Simulation summary

r²SCAN gives holmium nickel beryllium boride (Ho$_2$Ni$_2$BeB$_6$) [Cmmm, #65] a r2SCAN resistivity of a square wire of width 8 nm at 300 K of 48.3 μΩ cm.
r²SCAN predicts that CoNiSi4 [P4/mmm] has a r2SCAN resistivity of a square wire of width 8 nm at 300 K of 23.4 μΩ cm.
r²SCAN predicts that calcium yttrium arsenide (Ca$_2$YAs$_2$) [R-3m, #166] has a r2SCAN resistivity of a square wire of width 8 nm at 300 K of 77.8 μΩ cm and an electron–phonon resistivity ρ$_e$-ph at 300 K times mass density of 172.8 μΩ cm g/cm³.
r²SCAN predicts that the La-Co-Ni-Al compound LaCoNiAl$_5$ [Imm2, #44] has a r2SCAN resistivity of a square wire of width 8 nm at 300 K of 28.1 μΩ cm.
r²SCAN gives D022 TaPd$_3$ [I4/mmm, #139] a r2SCAN resistivity of a square wire of width 8 nm at 300 K of 21.5 μΩ cm.
r²SCAN predicts that the Ba-Pd-Zn compound BaPd$_3$Zn$_2$ [P6/mmm, #191] has a r2SCAN resistivity of a square wire of width 8 nm at 300 K of 10.4 μΩ cm.
r²SCAN predicts that the Y-Cu-Ga compound YCuGa$_3$ [I4mm, #107] has a r2SCAN resistivity of a square wire of width 8 nm at 300 K of 37.6 μΩ cm.
r²SCAN gives the Yb-Y-Sn compound YbYSn$_4$ [Amm2, #38] a r2SCAN resistivity of a square wire of width 8 nm at 300 K of 31.2 μΩ cm.
r²SCAN predicts that BaNiGeN [P4/nmm, #129] has a r2SCAN resistivity of a square wire of width 8 nm at 300 K of 91.0 μΩ cm.
r²SCAN predicts that Y3InN [Pm-3m] has a r2SCAN resistivity of a square wire of width 8 nm at 300 K of 54.3 μΩ cm.
r²SCAN predicts that lithium palladium copper hydride (LiPd$_2$CuH) [P4/mmm, #123] has a r2SCAN resistivity of a square wire of width 8 nm at 300 K of 26.8 μΩ cm.
r²SCAN gives ZrBeB [P-6m2] a r2SCAN resistivity of a square wire of width 8 nm at 300 K of 23.1 μΩ cm.
r²SCAN predicts that Sc$_2$AsSe [R-3m, #166] has a r2SCAN resistivity of a square wire of width 8 nm at 300 K of 36.3 μΩ cm and an electron–phonon resistivity ρ$_e$-ph at 300 K times mass density of 93.7 μΩ cm g/cm³.
r²SCAN gives tantalum nitride (Ta$_4$N$_5$) [I4/m, #87] a r2SCAN resistivity of a square wire of width 8 nm at 300 K of 53.3 μΩ cm.
r²SCAN predicts that strontium magnesium silicide (SrMg$_2$Si$_2$) [I4/mmm, #139] has a r2SCAN resistivity of a square wire of width 8 nm at 300 K of 75.6 μΩ cm.
r²SCAN gives LaRh2Si2 [I4/mmm] a r2SCAN resistivity of a square wire of width 8 nm at 300 K of 23.8 μΩ cm.
r²SCAN gives lutetium yttrium sulfide (LuYS$_2$) [R-3m, #166] a r2SCAN resistivity of a square wire of width 8 nm at 300 K of 40.7 μΩ cm.
r²SCAN gives D022 tantalum trialuminide [I4/mmm, #139] a r2SCAN resistivity of a square wire of width 8 nm at 300 K of 75.7 μΩ cm.
r²SCAN gives IrPtCuBe [P4/nmm] a r2SCAN resistivity of a square wire of width 8 nm at 300 K of 16.6 μΩ cm.
r²SCAN predicts that B2 TiRu [Pm-3m] has a r2SCAN resistivity of a square wire of width 8 nm at 300 K of 25.7 μΩ cm.
r²SCAN gives barium rhodium tin antimonide (BaRhSn$_2$Sb) [I4mm, #107] a r2SCAN resistivity of a square wire of width 8 nm at 300 K of 57.3 μΩ cm.
r²SCAN gives CsCl-type IrAl a r2SCAN resistivity of a square wire of width 8 nm at 300 K of 40.0 μΩ cm.
r²SCAN predicts that the Ca-Cu-Al compound CaCu$_2$Al$_2$ [I4/mmm, #139] has a r2SCAN resistivity of a square wire of width 8 nm at 300 K of 17.1 μΩ cm.
r²SCAN predicts that UZr2C3 [Immm] has a r2SCAN resistivity of a square wire of width 8 nm at 300 K of 19.3 μΩ cm.
r²SCAN predicts that the La-Cu-Al compound LaCu$_2$Al$_2$ [I4/mmm, #139] has a r2SCAN resistivity of a square wire of width 8 nm at 300 K of 28.0 μΩ cm.
r²SCAN predicts that the Li-Mg-Be-Al compound LiMgBe$_3$Al [R3m, #160] has a r2SCAN resistivity of a square wire of width 8 nm at 300 K of 27.9 μΩ cm.
r²SCAN predicts that lanthanum gallium silicide (LaGaSi) [I4$_1$md, #109] has a r2SCAN resistivity of a square wire of width 8 nm at 300 K of 101.8 μΩ cm.
r²SCAN gives dicobalt phosphide [Fm-3m, #225] a r2SCAN resistivity of a square wire of width 8 nm at 300 K of 14.1 μΩ cm.
r²SCAN gives Sc3Be2Si2As [R-3m] a r2SCAN resistivity of a square wire of width 8 nm at 300 K of 30.2 μΩ cm.
r²SCAN predicts that the Lu-Os-Au compound Lu$_2$OsAu [Fm-3m, #225] has a r2SCAN resistivity of a square wire of width 8 nm at 300 K of 14.7 μΩ cm.
r²SCAN gives CaTh2As3 [Immm] a r2SCAN resistivity of a square wire of width 8 nm at 300 K of 44.5 μΩ cm.
r²SCAN gives titanium tin carbide MAX phase a r2SCAN resistivity of a square wire of width 8 nm at 300 K of 20.7 μΩ cm.